DFT results

The (112̄0) face of CuPt-ordered Ga₀.₅Al₀.₅As in #160 (4.1-Å-thick slab) was studied in WC, where its EA equals 3.58 eV.